## MnNiPt3 (space group Cmcm, no. 63)
r2SCAN meta-GGA results
density of electronic states at εF: 0.66 per eV per atom

## Sr2Rh3PdAs4 (space group P-4m2, no. 115)
r2SCAN meta-GGA results
density of electronic states at εF: 0.57 per eV per atom

## dolomite-type SrMg(CO3)2
r2SCAN meta-GGA results
Pugh's ductility index (B/G): 2.34
longitudinal wave velocity: 6.47 km/s
transverse sound velocity: 3.37 km/s
Debye sound velocity vD: 3.77 km/s
Debye temperature: 498 K
lower limit of lattice thermal conductivity: 1.4 W m-1 K-1

## Hf2SnB (space group P63/mmc, no. 194)
r2SCAN meta-GGA results
average volume of hafnium atoms by Bader partitioning: 14.4 Å3
average volume of tin atoms by Bader partitioning: 29.3 Å3
average volume of boron atoms by Bader partitioning: 16.3 Å3

## Ag6Ga2Al (space group P-1, no. 2)
r2SCAN meta-GGA results
avg. Bader charge (Ag): -0.19 e
avg. Bader charge (Ga): 0.06 e
avg. Bader charge (Al): 1.01 e

## Ba4AsI5 (space group C2/m, no. 12)
r²SCAN+rVV10 results
n-type DOS effective mass: 0.89 m_e
effective conduction band density of states (300 K): 2.1e+19 cm^-3
splitting between the lowest and second-lowest conduction bands: 0.37 eV
hole effective mass: 3.0 m_e
hole DOS mass mdh: 4.9 m_e
VB effective density of states at 300 K: 2.7e+20 cm^-3

## Sc2Rh5Si (space group Pbam)
r2SCAN meta-GGA results
Sc 3d partial density of states at the Fermi level per eV per Sc atom: 0.19
Rh 4d partial density of states at the Fermi level per eV per Rh atom: 0.60
Si 3p partial density of states at the Fermi level per eV per Si atom: 0.20

## MnTa3S8 (space group P63mc, no. 186)
r2SCAN meta-GGA results
atomic volume: 20.3 Å³ per atom

## Zr6CuIn2 (space group P-62m)
r2SCAN meta-GGA results
shear modulus G: 52.0 GPa
E-modulus: 134 GPa
Poisson's ratio: 0.29
theoretical density: 7.09 g/cm3
bulk modulus of elasticity: 106 GPa
universal elastic anisotropy index: 0.04

## Rb2LiFeMo3O12 (space group Pnma, no. 62)
r²SCAN+U results
net magnetic moment μ: 0.00 μB/atom

## Li2CoGeS4 (space group Pc)
r2SCAN meta-GGA results
n-type DOS effective mass: 4.4 m_e
effective conduction band density of states (300 K): 2.3e+20 cm^-3
energy separation to the next conduction band of the same spin: 0.00 eV
hole effective mass: 7.2 m_e
hole DOS mass mdh: 4.6 m_e
VB effective density of states at 300 K: 2.5e+20 cm^-3

## CaIr2O6 (space group Pnma, no. 62)
r2SCAN meta-GGA results
avg. Bader charge (Ca): 1.63 e
avg. Bader charge (Ir): 2.06 e
avg. Bader charge (O): -0.96 e

## CaPd8Ga4 (space group I4/mmm, no. 139)
r2SCAN meta-GGA results
worst-axis resistivity scaling figure of merit ρ0 × λ: 16.9 ×10⁻¹⁶ Ω m²

## Cm2GeCl2 (space group P-3m1, no. 164)
r²SCAN+rVV10 results
total magnetization: 0.00 μB per formula unit

## BaMg2AuGe (space group I4mm, no. 107)
r2SCAN meta-GGA results
avg. Bader charge (Ba): 1.25 e
avg. Bader charge (Mg): 1.46 e
avg. Bader charge (Au): -2.06 e
avg. Bader charge (Ge): -2.10 e

## KGdP4O12 (space group P21, no. 4)
HSE06 hybrid DFT results
computed smallest valence-to-conduction band separation at the same k-point: 7.42 eV

## Pb2ZnSi2O7 (space group P-421m, no. 113)
r2SCAN meta-GGA results
avg. Bader charge (Pb): 1.47 e
avg. Bader charge (Zn): 1.36 e
avg. Bader charge (Si): 3.31 e
avg. Bader charge (O): -1.56 e

## Mn3Ti3S8 (space group R-3m, no. 166)
r2SCAN meta-GGA results
avg. Bader charge (Mn): 1.26 e
avg. Bader charge (Ti): 1.80 e
avg. Bader charge (S): -1.15 e

## NiMn2O8 (space group P-3, no. 147)
r²SCAN+U+rVV10 results
magnetisation μ0M: 0.16 T

## zirconium tungstate (space group Pmn21, no. 31)
r2SCAN meta-GGA results
computed derivative of the smallest direct gap with respect to ln V: -0.17 eV
bulk modulus of elasticity: 74.2 GPa
measured: ZrW2O8 (cubic, P213): bulk modulus 72.5 GPa

## NiPt3Cu2 (space group P4/mmm)
r2SCAN meta-GGA results
Ni–Pt nearest-neighbor distance: 2.60 Å
Pt–Cu nearest-neighbor distance: 2.64 Å

## MgNi3Al2 (space group P4/mmm)
r2SCAN meta-GGA results
shear modulus G: 67.7 GPa
E-modulus: 174 GPa
Poisson's ratio: 0.28
theoretical density: 5.66 g/cm3
bulk modulus of elasticity: 135 GPa
universal elastic anisotropy index: 1.7

## LaZn2Ge2 (space group P4/nmm, no. 129)
r2SCAN meta-GGA results
ε″ (interband, 0.5 eV): 32
ε″ (interband, 0.75 eV): 36
ε″ (interband, 1 eV): 35
ε″ (interband, 1.25 eV): 28
ε″ (interband, 1.5 eV): 30
ε″ (interband, 2 eV): 28

## Ba3OsO7 (space group P4/mbm, no. 127)
r²SCAN with spin–orbit coupling results
spin-orbit-induced spin splitting in the valence band: 0.00 meV
α (VB spin splitting): 0.00 eV Å
spin splitting of the conduction band: 0.00 meV
conduction-band spin-splitting constant α: 0.00 eV Å

## Pd2IrTe4 (space group C2/m, no. 12)
r2SCAN meta-GGA results
worst-axis resistivity scaling figure of merit ρ0 × λ: 27.2 ×10⁻¹⁶ Ω m²

## Dy3CoAlS7 (space group P63, no. 173)
r2SCAN meta-GGA results
conduction-band effective mass parallel to the ab plane: 23 m_e
electron m* (∥ c): 3.0 m_e

## InTaO4 (space group Pbcn)
r2SCAN meta-GGA results
hole effective mass along the a axis: 1.6 m_e
mh* along c: 2.7 m_e
mh* (∥ b): 7.6 m_e

## C24H26N4O6S2 (space group P-1, no. 2)
r²SCAN+rVV10 results
energy above the convex hull: 179 meV per atom
energy of cohesion: 4.90 eV per atom
theoretical density: 1.54 g/cm3

## La2RhPt3Al4 (space group P-4m2, no. 115)
r2SCAN meta-GGA results
density of electronic states at εF: 0.64 per eV per atom

## Zr6CN5 (space group C2/m)
r2SCAN meta-GGA results
avg. Bader charge (Zr): 2.00 e
avg. Bader charge (C): -2.23 e
avg. Bader charge (N): -1.95 e

## parawollastonite-type cadmium metasilicate
r²SCAN shifted to the HSE06 gap results
E_onset (direct absorption, α = 1/μm): 5.13 eV
computed onset energy in excess of the band gap Eg: 0.69 eV
E_onset (direct absorption, α = 10/μm): 6.09 eV
α_dir(589 nm): 0.00 per μm
ideal PCE at 0.5 μm absorber thickness (direct transitions only): 0.0 %

## CrO(SO4) (space group Pnma, no. 62)
r²SCAN+U results
formation energy: -1.69 eV per atom